amorphous SiO2 with 4.1 OH/nm², reaction O-[C3H9Si]* + Ru(acac)3 → O-Ru(acac)2* + [C3H9Si]acac (Ru(acac)3 = tris(acetylacetonato)ruthenium) at a full inhibitor layer of (dimethylamino)trimethylsilane (bound by SiMe3(NMe2) + H* → SiC3H9* + C2H7N; 2.8 per nm²), less one molecule per cell,, 1.45 nm² surface unit cell, gas-phase pressure of 10 Pa by transition-state theory on rev-vdW-DF2//r2SCAN+rVV10 (remark: not checked against measurements; a higher saddle may lie on the way; crowded by its periodic images; one patch of a glass that a learned potential made; the slab has a lower form; with estimated vibrations) → log10 of the rate constant of the reaction from the adsorbed state in s⁻¹ (250 °C) -23.2
amorphous HfO2 with 6.7 OH/nm², reaction O-[C3H9Si]* + ZrCl4 → O-ZrCl3* + [C3H9Si]Cl at a full inhibitor layer of (dimethylamino)trimethylsilane (bound by SiMe3(NMe2) + H* → SiC3H9* + C2H7N; 2.5 per nm²), less one molecule per cell,, 1.19 nm² surface unit cell, gas-phase pressure of 10 Pa by transition-state theory on ωB97M-V//r2SCAN+rVV10 (remark: not checked against measurements; one patch of a glass that a learned potential made; with estimated vibrations) → log10 of the rate constant of the reaction from the adsorbed state in s⁻¹ (250 °C) -9.4
amorphous Al2O3 with 7.2 OH per nm², reaction [C8H11O2Si]* + Mo(CO)6 → [C8H11O2Si]Mo(CO)5* + CO at a full inhibitor layer of trimethoxy(phenyl)silane (bound by SiPh(OMe)3 + H* → SiC8H11O2* + CH4O; 1.8 per nm²), less one molecule per cell,, 1.11 nm² cell, gas at 10 Pa by transition-state theory on ωB97M-V//r2SCAN+rVV10 (remark: not checked against measurements; one patch of a glass that a learned potential made; the slab has a lower form; with estimated vibrations) → log10 of the rate constant of the reaction from the adsorbed state in s⁻¹ (250 °C) -1.1
clean W(110) surface, reaction Hf(NMe2)4 → Hf(NMe2)3* + NMe2* (Hf(NMe2)4 = tetrakis(dimethylamido)hafnium) at a full inhibitor layer of butanethiol (bound by BuSH → C4H9S* + ½ H2; 6.1 per nm²), 1.48 nm² surface unit cell, gas-phase pressure of 10 Pa by transition-state theory on optB88-vdW//r2SCAN+rVV10 (remark: not checked against measurements; from a constrained structure, not a true saddle; with estimated vibrations) → log10 of the rate constant of the reaction from the adsorbed state in s⁻¹ (250 °C) -77.2
a-Si3N4 with 4.3 F/nm² and 4.3 NH/nm², reaction Ru(EtCp)2 → Ru(EtCp)* + EtCp* (opening one of the surface's Si-N bonds; Ru(EtCp)2 = bis(ethylcyclopentadienyl)ruthenium), 1.16 nm² surface unit cell, gas-phase pressure of 10 Pa by transition-state theory on optB88-vdW//r2SCAN+rVV10 (remark: r2SCAN+rVV10 missed its lab check on sticking probabilities; crowded by its periodic images; its edge-sharing tetrahedra may be unusually reactive; one patch of a glass that a learned potential made; the slab has a lower form; with estimated vibrations) → log10 of the rate constant of the reaction from the adsorbed state in s⁻¹ (250 °C) -13.1
clean Cu(111) surface, reaction Ru(EtCp)2 → Ru(EtCp)* + EtCp* (Ru(EtCp)2 = bis(ethylcyclopentadienyl)ruthenium) at a full inhibitor layer of butylphosphonic acid (bound by BuPO3H2 → PC4H10O3* + ½ H2; 5.4 per nm²), less one molecule per cell,, 1.48 nm² surface unit cell, gas-phase pressure of 10 Pa by transition-state theory on r2SCAN+rVV10 (remark: not checked against measurements; a surface atom is drawn up, over an unknown barrier; from a constrained structure, not a true saddle; the inhibitors move aside, over an unknown barrier; the reference layer relaxed to a lower form; with estimated vibrations) → log10 of the rate constant of the reaction from the adsorbed state in s⁻¹ (250 °C) -26.5
clean Ru(0001) surface, reaction [C2H2O2]H* + RuO4 → [C2H2O2]ORuO2(OH)* at a full inhibitor layer of acetic acid (bound by AcOH → C2H3O2* + ½ H2; 7.6 per nm²), 1.57 nm² surface unit cell, gas-phase pressure of 10 Pa by transition-state theory on rev-vdW-DF2//r2SCAN+rVV10 (remark: not checked against measurements; each molecule is taken to wait as the bound ion; from a constrained structure, not a true saddle; the adsorbed precursor is ionized, so this holds only at about one per cell; with estimated vibrations) → log10 of the rate constant of the reaction from the adsorbed state in s⁻¹ (250 °C) -1.6
pristine TiN(100), reaction CCTBA → Co2(CO)5(C6H10)* + CO* (CCTBA = dicobalt hexacarbonyl tert-butylacetylene) at a full inhibitor layer of butanethiol (bound by BuSH → C4H9S* + ½ H2; 5.6 per nm²), less one molecule per cell,, 1.78 nm² surface unit cell, gas-phase pressure of 10 Pa by transition-state theory on optB88-vdW//r2SCAN+rVV10 (remark: not checked against measurements; from a constrained structure, not a true saddle; its electronic state is in doubt; the reference layer relaxed to a lower form; with estimated vibrations) → log10 of the rate constant of the reaction from the adsorbed state in s⁻¹ (250 °C) -34.2
clean Mo(110) surface, reaction [C4H9S]* + MoO2Cl2 → Cl* + [C4H9S]MoO2Cl* at a full inhibitor layer of butanethiol (bound by BuSH → C4H9S* + ½ H2; 5.9 per nm²), less one molecule per cell,, 1.54 nm² surface unit cell, gas-phase pressure of 10 Pa by transition-state theory on rev-vdW-DF2//r2SCAN+rVV10 (remark: not checked against measurements; from a constrained structure, not a true saddle; the adsorbed precursor is ionized, so this holds only at about one per cell; the top may be a constrained point on the way into the layer; the top of the way in, as none of the reaction's own was located; with estimated vibrations) → log10 of the rate constant of the reaction from the adsorbed state in s⁻¹ (400 °C) 5.9